* Ba2Cu2ThS5 (C2/m): DFT (r2SCAN) quadrupole coupling size (Cu) 8.24 MHz, highest NQR line (Cu) 4.31 MHz, field gradient Vzz (Th) 18.6 ×10²¹ V/m², field gradient's asymmetry (Th) 0.70, quadrupole coupling size (Th) 1402 MHz, highest NQR line (Th) 390 MHz
* Zr5TiPd4 (P4/mmm): DFT (r2SCAN) volume 18.9 Å³/atom
* orthorhombic Hf2GaTe (hafnium gallium telluride) (Cmcm): r2SCAN+rVV10 electrons per atom (filled shells, Hf 5d) 3.1, band centre from the Fermi level (filled shells, Hf 5d) -2.33 eV, electrons per atom (filled shells, Ga 4s) 1.0, band centre from the Fermi level (filled shells, Ga 4s) -7.36 eV, electrons per atom (filled shells, Ga 4p) 2.4, band centre from the Fermi level (filled shells, Ga 4p) -3.17 eV
* C10H8N4I4 (P-1): hybrid DFT (HSE06) theoretical least direct gap 1.99 eV, theoretical band gap with spin-orbit coupling 1.77 eV, theoretical least direct gap with spin-orbit coupling 1.77 eV
* monoclinic La6As2Te3S (C2/m): r2SCAN+rVV10 width of hyperbolic range 0.00 eV, mean interband ε2 from 800 to 2500 nm 13
* hexagonal Ga3O3N (P-6): DFT (r2SCAN) elastic constant (C11) 205 GPa, elastic constant (C12) 129 GPa, elastic constant (C13) 96.3 GPa, elastic constant (C33) 296 GPa, elastic constant (C44) 38.1 GPa
* triclinic C7H12O10PbS (P-1): r2SCAN+rVV10 elastic constant (C24) 0.9 GPa, elastic constant (C25) 0.5 GPa, elastic constant (C26) 1.0 GPa, elastic constant (C34) 9.7 GPa, elastic constant (C35) -15.1 GPa, elastic constant (C36) -3.9 GPa
* orthorhombic potassium pentaselenide (K2Se5) (P212121): r2SCAN+rVV10 gap slope with pressure -22.9 meV/GPa, theoretical gap slope with log volume 0.40 eV, theoretical least direct gap slope with log volume 0.63 eV, hydrostatic bulk modulus 17.6 GPa